{"formula": "SiGe", "sg": "P3m1", "case": "(11-20) surface, 7.9 Å film, hydrogen-capped", "xc": "LDA", "computed direct band gap [eV]": 1.196}
{"formula": "rutile manganese(II) fluoride", "sg": "P4_2/mnm, #136", "xc": "PBEsol", "remark": "not the ground state", "maximum local spin moment [μB]": 4.181, "measured": "ordered moment = 5 μB (rutile, for Mn)"}